Calculated properties

Calculations on Bi4TeSeS (P21/m) with rev-vdW-DF2 yield an energy of mixing from Bi4Se2S and Bi4Te2S in the R-3m structure of 3.766 meV/atom.